Simulation summary

Formula; Symmetry; System; Theory; Remark; Energy of formation [eV per atom]; experiment
PdNiIn2Sn4; P-3m1; -; DFT (PBEsol); -; -0.23; -
TaNbN2; P-6m2; -; PET-OMat-S (machine-learned potential); -; -1.09; -
ordered Ge0.25Si0.75O2; P312; P312 atomic arrangement with 38% mixed pairs; PBE+D3; doubtful: it includes the strain energy of another functional's geometry; -2.53; -
ordered In0.25Ga0.25Al0.5P; Pm; -; DFT-LDA; doubtful: it includes the strain energy of another functional's geometry; -0.43; -
ordered Sb2Se0.5S0.5; P-3m1; -; MACE-MPA-0 (machine-learned potential); doubtful: it includes the strain energy of another functional's geometry; -0.11; -
Ta2TiVB4; P2/m; -; PET-OMat-S (machine-learned potential); -; -0.53; -
HfGeO4; Cmmm; -; DFT (PBE); -; -2.45; -
Mg7Se2Te5; R3m; -; PET-OMat-S (machine-learned potential); -; -0.97; -
Ca2SiO4; P63mc; -; r²SCAN+rVV10; doubtful: it includes the strain energy of another functional's geometry; -3.16; Ca2SiO4 (phase not stated): formation enthalpy = -538.5 kcal/mol, or -3.336 eV/atom (298 K)
Cs4F2ICl; P4/mbm; -; SevenNet-l3i5 (machine-learned potential); -; -2.16; -
ordered MgSn0.5Si0.5As2; C2; -; DFT (PBE); -; -0.31; -
La2ScFeO6; P4/mmm; -; DFT-LDA; -; -3.24; -